DFT results

## YbPd₂Pt (P4/mmm), -1.6% biaxial strain in the (001) plane
SevenNet-0 (machine-learned potential) results
volume: 17 Å³/atom

## Fe₇Pt (Pmmm), on the lattice of Fe7Ni
PET-OMat-S (machine-learned potential) results
compression modulus: 24 GPa